* BaNbS<sub>3</sub> [P6<sub>3</sub>/mmc], Bi incorporated on the Nb sublattice, 1/6 substitution: r2SCAN substitution energy 3.1 eV
* W2MoN3 [P-6m2], O substituting for N (next to 6 W), under +2% of biaxial strain in the (0001) plane, 1 in 12: PBEsol substitution energy 0.2 eV
* TaNbN [P3m1], Se incorporated on the N sublattice, 1/9 substitution: SCAN (remark: doubtful: it includes the strain energy of another functional's geometry) substitution energy 4.7 eV
* ordered Si<sub>2.5</sub>Ge<sub>1.5</sub>C [Cm], Sb incorporated on the Si sublattice (site 3 of 5), 1/15 substitution: r2SCAN (remark: doubtful: it includes the strain energy of another functional's geometry) substitution energy 1.5 eV
* 2H-WSe2 [P63/mmc], P substituting for Se, 1 in 16: MACE-MPA-0+D3(BJ) (machine-learned potential) substitution energy 0.9 eV
* Mg<sub>5</sub>Al<sub>3</sub> [Amm2], Cd incorporated on the Al sublattice (site 2 of 3), 1/24 substitution: PBE substitution energy -0.2 eV
* In<sub>2</sub>GaSbAs<sub>2</sub> [P3m1], Zn incorporated on the Ga sublattice, 1/4 substitution: PBE substitution energy 0.5 eV
* Co<sub>9</sub>S<sub>8</sub> [I4/mmm], O incorporated on the S sublattice (5-fold site), 1/16 substitution: LDA (remark: doubtful: it includes the strain energy of another functional's geometry) substitution energy 1.0 eV
* MgHg2Zn3S6 [Cm], Cd substituting for Zn (site 3 of 3), 1 in 6: r2SCAN substitution energy 0.4 eV
* TiVSi4 [C2], Mn substituting for Ti, 1 in 6: PBEsol substitution energy 1.7 eV
* ordered GaTe<sub>0.25</sub>Se<sub>0.5</sub>S<sub>0.25</sub> [P3m1], Bi incorporated on the Te sublattice, 1/4 substitution: PBE+D3(BJ) substitution energy 1.1 eV
* ordered Sn<sub>0.25</sub>Si<sub>0.75</sub> [P3m1], Bi incorporated on the Sn sublattice, 1/9 substitution: PBEsol substitution energy 0.9 eV
* Cu<sub>2</sub>O [Cmme], N incorporated on the O sublattice, (110)-oriented, in-plane biaxial strain of +2.4%, 1 of 8 sites doped: MACE-MPA-0 (machine-learned potential) substitution energy 2.8 eV
* A15 Nb<sub>3</sub>Ga, Hf incorporated on the Nb sublattice, 1/24 substitution: PBE substitution energy 0.0 eV
* WNbS<sub>2</sub>Se<sub>2</sub> [P3m1], N incorporated on the Se sublattice (next to 3 Nb), 1/8 substitution: PBE+D3(BJ) substitution energy 1.0 eV
* Sc<sub>3</sub>GaAl<sub>2</sub>N<sub>6</sub> [P1], Hg incorporated on the Al sublattice (site 1 of 2), 1/4 substitution: PBEsol substitution energy 6.1 eV
* AuAgTe<sub>4</sub> [P2/c], S incorporated on the Te sublattice (3-fold site), 1/16 substitution: LDA (remark: doubtful: it includes the strain energy of another functional's geometry) substitution energy 0.1 eV
* 3C-SiC, Ga incorporated on the Si sublattice, 1/27 substitution: MACE-MPA-0+D3(BJ) (machine-learned potential) substitution energy 1.6 eV
* K<sub>2</sub>NaCl<sub>3</sub> [P-3m1], Rb incorporated on the K sublattice, 1/8 substitution: PBE (remark: doubtful: it includes the strain energy of another functional's geometry) substitution energy 0.1 eV
* MgNi<sub>2</sub>Ga [Fm-3m], In incorporated on the Mg sublattice, 1/8 substitution: LDA (remark: doubtful: it includes the strain energy of another functional's geometry) substitution energy 0.2 eV
* Mg<sub>2</sub>Pd<sub>3</sub>O<sub>8</sub> [P6<sub>3</sub>mc], Ir incorporated on the Pd sublattice, 1/6 substitution: PBEsol substitution energy -0.8 eV
* ordered InAs<sub>0.5</sub>P<sub>0.5</sub> [P-4m2], Si incorporated on the As sublattice, 1/8 substitution: PBE substitution energy 1.5 eV
* Fe<sub>2</sub>As [P4/nmm], Ni incorporated on the Fe sublattice (12-fold site), 1/16 substitution: PBEsol substitution energy -0.2 eV
* TiSiC<sub>2</sub> [R3m], Hf incorporated on the Ti sublattice, (0001) biaxial strain ε<sub>∥</sub> = -1% (ordered-cell indexing), 1 of 16 sublattice sites: r2SCAN+rVV10 substitution energy 0.4 eV